With r2SCAN, we obtain for hexagonal YbCuAs (P6$_{3}$/mmc) a net magnetic moment μ of 0.0 μB/atom.
Calculations on Cs2Zn3SnP4 (P42/mcm) with PBE yield a net magnetic moment μ of 0.0 μB/atom.
With PBE, we obtain for rhombohedral Ag$_{2}$Y$_{2}$CdTe$_{5}$ (R3m) a net magnetic moment μ of 0.0 μB/atom.
Calculations on cubic YHfN$_{2}$ (Fd$\bar{3}$m) with r2SCAN yield a net magnetic moment μ of 0.0 μB/atom.